Simulation summary

| Compound | Space group | System | Theory | Remark | Result |
|---|---|---|---|---|---|
| Al3Sc | Pm-3m | shear displacement of 1/2[1-10] across the (111) slip plane, interlayer distance across the slip plane: 2.36 Å | LDA on r2SCAN geometries | not checked against measurements | γ_usf, relaxed parallel as well as perpendicular to the slip plane 724 mJ/m² |
| an O vacancy near the interface of amorphous La2O3 on amorphous SiO2 | - | 1.8 Å into the amorphous La2O3 from interface 1, total charge 0, reaction: the O vacancy + H2 → 2 H on its cations | r²SCAN | one path at one site in one model; the products have a lower arrangement; a lower spin state wasn't relaxed; only H's modes are counted, with one too many at the saddle; not checked against measurements | vibrational zero-point term in the forward activation barrier for ¹H -0.021 eV; ZPE correction to the forward barrier (D) -0.015 eV; zero-point shift of the backward barrier, protium 0.098 eV; ΔZPE‡_rev (D) 0.070 eV; zero-point energy contribution to ΔE of reaction, with hydrogen -0.120 eV; zero-point energy correction to the reaction energy, with deuterium -0.085 eV |
| gaseous Ir(acac)2⁻ | - | singlet, anion of: bis(acetylacetonato)iridium | ωB97X-D3(BJ) | - | q_Hirshfeld(Ir) -0.07 e; Hirshfeld charge on each acetylacetonato ligand -0.46 e |
| bare (0001)-oriented ruthenium surface | - | Si atom (in C4H10NSi; bonded to H and N, and to 3 Ru of the surface) of reacted SiH3(NEt2) (split into C4H10NSi (on Ru) and 3 × H (on Ru)), coverage = 0.99/nm2 | PBEsol ΔSCF on r2SCAN+rVV10 geometries | not checked against measurements; other products may be lower | core-level Si 2p3/2 binding-energy shift (relative to Si bonded to 3 H and N in gaseous SiH3(NEt2), after adding the adsorbate-free surface's work function) -1.92 eV |
| amorphous InGaZnO4 | - | O atom (neighbours Zn at 1.84 Å (which has 4 O), Ga at 1.91 Å (5 O), In at 2.15 Å (6 O)), defect-free, quenched sample 1, 1 eV broadening, energy scale calibrated to ZnO's measured peak | LAK with a full core hole on r2SCAN geometries | such values missed their lab check; a learned potential made the glass | O K-edge onset energy (σ = 0.25 Mb) 531.70 eV; normalized first moment of the O K-edge XAS spectrum over 528–548 eV 538.57 eV; location of the 1st of 4 maxima in the O K-edge absorption cross-section 534.2 eV; O K-edge photoabsorption peak location (no. 2 of 4) 535.6 eV; position of the 3rd of 4 oxygen K-edge X-ray absorption peaks 537.3 eV; O K-edge XAS peak position (4th of 4 peaks) 539.3 eV |
| gas-phase EI fragmentation CHFI + e⁻ → [CFI]⁺ + H + 2e⁻ | - | - | r2SCAN-D4//ωB97X-D3(BJ) | not checked against measurements | thermochemical threshold Eth(0 K) 12.56 eV |
| reaction MoCp(NO)* → Mo(NO)* + (Cp)* on Mo(110) | - | - | r2SCAN+rVV10//rev-vdW-DF2 | this method puts whole depositions too far uphill; a ligand is bound by another atom than usual | reaction energy E_rxn, non-interacting separate adsorbates 0.18 eV |
| CH3C(CH2)NH2_ads → CH2C(CH2)NH2_ads + H_ads on aluminum-terminated theta-phase CuAl2(001) | - | - | rev-vdW-DF2 | not checked against measurements | reaction energy E_rxn, non-interacting separate adsorbates 0.64 eV |
| O3SrTi | Pm-3m | cubic perovskite structure | r²SCAN | - | Bader charge of Ti (on the site beside 6 O) 2.33 e; Bader charge of O (on the site beside 2 Ti) -1.32 e; Bader charge of Sr (on the site beside 12 O) 1.62 e |
| the gas-phase dissociative electron attachment e⁻ + WOBr → WBr⁻ + O | - | - | CCSD(T)//ωB97X-D3(BJ) | not checked against measurements; some of this molecule's thresholds have a large triples correction; a ground state's spin is unsure | thermochemical threshold Eth(0 K) 5.87 eV |
| gas-phase dissociative ionization e⁻ + Al(iBu)2 → Al(iBu) + iBu⁺ (rearranged) + 2 e⁻ | - | - | ωB97M-V//ωB97X-D3(BJ) | not checked against measurements | thermochemical threshold Eth(0 K) 8.03 eV |
| gaseous GeF4(PMe3)⁻ | - | doublet, in loosely held pieces, anion of: tetrafluoro(trimethylphosphine)germanium | ωB97X-D3(BJ) | - | ZPE 3.325 eV |
| monoclinic HfO2 | - | V(O), charge +1, spin 1/2, on the O site with 3 Hf at a mean 2.08 Å, about C1 symmetry, nucleus: Hf with 6 O at 2.03 to 2.22 Å, 3.44 Å from the atom with the most spin | HSE | hardly checked against measurements for such a metal; the orbital term is left out, and may be large; the isotropic part lacks core polarization | isotropic hyperfine coupling constant of ¹⁷⁷Hf 60.7 MHz; ¹⁷⁷Hf dipolar HFC A_dip (A∥ = A_iso + 2A_dip) 8.93 MHz |
| hydroxyl-covered (0001) face of alpha-Al2O3 bearing 15.3 bridged OH groups per square nanometre | - | C atom (in C13H17HfO; bonded to 3 H and C; C-C 1.50 Å) of the adsorbed product of the step O-H* + Hf(MeCp)2Me(OMe) → O-Hf(MeCp)2(OMe)* + CH4, coverage = 0.73/nm2 | r2SCAN on r2SCAN+rVV10 geometries | the product may have lower forms | Bader charge on C in the ground state 0.02 e; Bader atomic charge q(C) in the core-hole final state, hole charge counted -1.13 e; Bader electrons gained by the adsorbate upon core-hole creation (overestimates the charge transfer) 0.10 |
| InN | P6_3mc | (11-20) inversion domain boundary with the IDB* structure | LDA on r2SCAN geometries | not checked against measurements | fault energy per unit area 264 mJ/m² |
| rutile polymorph of TiO2 | - | (101) film strained 50% of the way to the lattice of RuO2, space group P21/c, the ideal rutile cell's axes | PBEsol on r2SCAN+rVV10 geometries | this method missed its lab check | high-frequency dielectric constant along a 7.51; high-frequency dielectric constant along b 7.39; high-frequency dielectric constant along c 8.81 |
| aqueous conversion of [Sn(C3H2O4)(OH)2(H2O)2] (octahedral, singlet, ligand bound by 2 carboxyl O) to [Sn(C3H3O4)(OH)3(H2O)2] (octahedral, singlet, ligand bound by 1 carboxyl O, protonated at carboxyl O) | - | balanced by liquid water; ligand, in any protonation state: malonate | ωB97M-V/SMD//B3LYP-D4 with no outer waters | not checked against measurements | standard Gibbs free energy change at 25 °C 13.6 kJ mol⁻¹ |
| amorphous indium gallium oxide with an atomic In:Ga ratio of 1:1 | - | Ga atom (bonded to 4 O at 1.84 to 1.93 Å), melt-quench model no. 1, without defects | r2SCAN with semicore states | such values missed their lab check; a learned potential made the glass | ⁷¹Ga quadrupole coupling constant (C_Q) -21.1 MHz |
| wz-ZnO with a cation-site Cd concentration of 25% | - | (0001) film, -1% biaxial strain, one Zn36Cd12O48 SQS, single-domain | LDA | the same calculation in r2SCAN+rVV10 missed its lab check; the gap is narrow, which makes responses unsure | d33,f (clamped film, out-of-plane) 5.96 pm/V |
| H-covered 4H-SiC(0001) | - | reaction SiCl2(g) + H* → SiHCl2* (insertion in a surface bond) at a surface Si atom, lateral cell area of 0.98 nm² | RPBE//r2SCAN+rVV10 | not checked against measurements | activation barrier from the adsorbed state 1.01 eV; ETS relative to separated reactants 1.18 eV; reverse barrier 1.59 eV; overall kinetic barrier (largest cumulative energy climb between any state and a later one) 1.18 eV |
| gas-phase fragmentation of GaBrI⁺ to I⁺ and neutral GaBr | - | - | ωB97M-V//ωB97X-D3(BJ) | not checked against measurements | ΔE of dissociation at 0 K 3.53 eV |
| beta-N4Si3 | - | Fe(i), charge 0, spin 1, about S6 symmetry, nucleus: Si with 4 N at 1.73 to 1.74 Å, 4.53 Å from the atom with the most spin, mean of 6 alike | DD-PBE0 on HSE06 geometries | - | atomic spin population (Voronoi partitioning) -0.002 electrons |
| the Al-terminated θ-CuAl2(110) / 4 atomic planes of bcc Mo(110) / Al-terminated θ-CuAl2(110) junction | - | listed from the bottom up, matched at 5:15:5 surface cells, strained by up to 3.6%, each crystal's close-packed rows turned from the last one's by 2° then 2° | r²SCAN | an idealized interface | interlayer spacing (between the Mo and the upper CuAl2) 2.09 Å; minimum Mo–Al separation between Mo and the overlying CuAl2 2.58 Å; minimum Mo–Cu separation between Mo and the overlying CuAl2 2.62 Å |
| the reaction HCN* → CH* + N* on Si-terminated TaSi2(10-12) | - | - | r2SCAN+rVV10//rev-vdW-DF2 | not checked against measurements; the surface itself rearranges | reaction energy E_rxn, non-interacting separate adsorbates -1.03 eV |
| gaseous FeF2(CO)2 | - | name: dicarbonyldifluoroiron | ωB97M-V//ωB97X-D3(BJ) | not checked against measurements; spin-contaminated | vertical electron affinity 0.58 eV |
| the gas-phase reaction HfCpCl3 + SiF(OH)(OSiH3)2 → Hf(OSiF(OSiH3)2)Cl3 + CpH | - | second reactant: a molecular model of a silanol beside a fluoride; surface modeled: silica | PW6B95-D3(BJ)//ωB97X-D3(BJ) | not checked against measurements | ΔHr(T = 298 K) 9.0 kJ mol⁻¹ |
| zinc-blende AlAs | F-43m | Zn on Al's site, charge -1, no free-carrier scattering, 1e20 defects/cm³ | r2SCAN + T-matrix and Boltzmann transport | this method missed its lab check on dopants that give free carriers; the defect's scattering is probably a little low | lattice thermal conductivity at 300 K with defect scattering from force-constant changes only 75.8 W m-1 K-1 |
| heavily doped SiGe (F-43m) with 0.926% substitution of Si by P ([P] = 2.2×10²⁰ cm⁻³) | - | ordered alloy supercell, periodic charge-neutral doping, pristine r2SCAN lattice constants, SOC not included | r²SCAN | not checked against measurements | EF − EC (rigid-band approximation, undoped host at the same electron concentration) 0.105 eV; D(EF) for rigid bands of the pure host at matched electron density 3.1e+21 per eV per cm³ |
| W (110), bare | - | reaction AlMe3 → AlMe2* + Me* (AlMe3 = trimethylaluminium) at a full inhibitor layer of (dimethylamino)trimethylsilane (bound by SiMe3(NMe2) → SiC5H14N* + ½ H2; 2.0 per nm²), less one molecule per cell,, slab cell with a surface area of 1.48 nm² | rev-vdW-DF2//r2SCAN+rVV10 | not checked against measurements | ETS relative to the separated reactants -1.78 eV; Ea from the adsorbed state 0.08 eV; ΔEr for forming the adsorbed products from the non-interacting reactants -2.32 eV |
| gas-phase reaction SiCl(CH3)3 + Si(CH3)(OSiH3)3 → Si(CH3)4 + SiCl(OSiH3)3 | - | second reactant: a molecular model of a methyl; surface modeled: a low-k organosilicate | r2SCAN-D4//ωB97X-D3(BJ) | not checked against measurements; another of the model's groups binds in the highest saddle, which may lie too low | enthalpy change at 298 K from the separated reactants to the singlet activated complex of step 1 of 2 215.4 kJ mol⁻¹ |
| gaseous Sb(NH2)2 | - | name: diamidoantimony | ωB97X-D3(BJ) | - | centre-to-ligand Sb–N distance 2.021 Å; N–Sb–N valence angle 89 ° |
| bare Cu(111) | - | bis(diethylamino)silane adsorbed, 1.48 nm² cell | r2SCAN+rVV10 | - | molecular adsorption energy (negative if bound) -1.79 eV |